DFT results

SrCa₇ intermetallic (No. 225), Y_Sr, 1 out of 4 | HSE06 | DOS within ~0.4 eV of EF: 0.939 states/eV per atom
CoPd₂ intermetallic (No. 12), (100)-oriented surface, slab thickness = 9.7 Å | PBEsol | surface energy γ: 2.1 J m⁻²
Sc₄Au₂CuGa intermetallic (No. 166), Sn_Ga, 1 out of 4 | HSE06 | DOS within ~0.4 eV of EF: 0.496 states/eV per atom
lanthanum zinc nitride (La₃ZnN), (112̄0) surface slab, roughly 11 angstroms thick, using the ordered phase's crystallographic axes, outermost lanthanum atoms replaced by lutetium | PBEsol | average nearest-neighbour interatomic distance: 2.516 angstrom | thickness between the outermost atoms: 8.910 angstrom | separation between a replacement atom and the closest atom in the rest of the thin film: 2.125 angstrom
Bi₅SbS₄Te₅ (No. 8) | HSE06+D3(BJ) (remark: doubtful: it includes the strain energy of another functional's geometry) | ΔEf: -0.3 eV/atom
yttrium iron antimonide (Y₆FeSb₂) (No. 189), Pb_Sb, 1 out of 6 | PBEsol | length of lattice vector a: 8.118 angstrom | unit-cell parameter c: 4.109 angstrom | mean dopant-site bond length (CN = 9): 3.222 angstrom | lattice volume change on a per-atom basis: 0.552 %
Ta₂MoAl₈Ni intermetallic (No. 156) | r2SCAN | DOS within ~0.4 eV of EF: 0.294 states/eV per atom
barium magnesium gold silicide (Ba₂MgAu₄Si₃) (No. 115), Al_Si (4-fold site), 1 out of 12 | r2SCAN | substitution energy: -0.4 eV
Rh₈Pd intermetallic (No. 139), (100)-oriented surface, slab thickness = 8.0 Å | HSE06 | work function φ: 4.3 eV
Mg₃Ga intermetallic (No. 59) | r2SCAN (remark: doubtful) | DOS within ~0.4 eV of EF: 0.363 states/eV per atom
La₅Si₃O (No. 69), neutral V_La (14-fold site), supercell size: 36 atoms, reference: pure elements | r2SCAN | E_f: 0.8 eV
Na2ScCrSe4 (P2/m), S substituting for Se (next to 1 Cr, 3 Na and 2 Sc), 1 in 16 | r2SCAN+rVV10 | total magnetic moment per cell: 12 Bohr magnetons | highest spin moment of any atom: 3.067 Bohr magnetons
beryllium zinc tin arsenide (BeZnSn₂As₄) (No. 121), neutral V_Zn, supercell size: 32 atoms | r2SCAN | calculated largest gap near EF: 0.356 eV | calculated highest occupied to lowest unoccupied eigenvalue gap: 0.000 eV
cadmium mercury sulfide (CdHg₂S₃) (No. 5), neutral V_S (3-fold site), supercell size: 24 atoms, reference: pure elements | PET-OMat-S (machine-learned potential) (remark: doubtful: it includes the strain energy of another functional's geometry) | E_f: 1.1 eV
HfTiCr₄ intermetallic (No. 216), neutral Hf_Ti, supercell size: 24 atoms | r2SCAN | DOS within ~0.4 eV of EF: 0.623 states/eV per atom
Cd7HgS4Se4 (P1), neutral S vacancy (site 2 of 4), 32-atom cell | r2SCAN | mean outward relaxation of the nearest neighbours around the defect: -0.133 angstrom | maximum host-atom displacement Δr_max: 1.387 angstrom